Formula, Symmetry, System, Method, Remark, Total spin magnetic moment of the cell [μ_B], Largest local spin magnetic moment μ_spin [μ_B]
Bi₂Se₃O₁₀, "C2/c, no. 15", "Pb on the Bi site (Pb(Bi)), substitution level 1/4", LAK, -, 1, 0.283
RbAlSbH, "R3m, no. 160", "neutral Sb vacancy (V(Sb)), supercell of 32 atoms", GAM, "doubtful: the moment doesn't fit the electron count, so bands are partly filled on this k-mesh", 0.555, 0.035
NbMoSeTe₃, "P3m1, no. 156", "neutral Mo-on-Se antisite defect (Mo(Se)), supercell of 24 atoms", hybrid DFT (HSE06), -, 0.000, 0.000
CdSnPSb, "I2₁2₁2₁, no. 24", "Fe on the Sn site (Fe(Sn)), substitution level 1/8", DFT (r2SCAN), -, 4.073, 3.358
Na3Mn2SbO6, C2/m, "neutral Sb vacancy, 48-atom cell", vdW-DF2, -, 1, 4.395
Mg₂BeCd₃Te₆, "P3m1, no. 156", "Sb on the Te site (Sb(Te)) (site 3 of 6), 4.17% Sb substitution", DFT (LDA), "doubtful: the moment doesn't fit the electron count, so bands are partly filled on this k-mesh", 0.555, 0.125
HfWO₅, "Pm, no. 6", "neutral O vacancy (V(O)) (site 5 of 10), supercell of 28 atoms", BEEF-vdW, "doubtful: the moment doesn't fit the electron count, so bands are partly filled on this k-mesh", 1.5, 0.803
BaTiAs₂O₈, "P-3, no. 147", "Sn on the As site (Sn(As)), substitution level 1/6", TM, -, 1, 0.495